RbInS2 [I4/mcm] (T/K = 300) was studied in r²SCAN+rVV10, where its phonon thermal conductivity in the a direction inside one 100 nm grain equals 1.7 W m⁻¹ K⁻¹, its lattice thermal conductivity κL of an individual 100 nm crystallite along the b axis equals 1.7 W m⁻¹ K⁻¹ and its grain-interior phonon thermal conductivity parallel to c at 100 nm grain size equals 4.2 W m⁻¹ K⁻¹.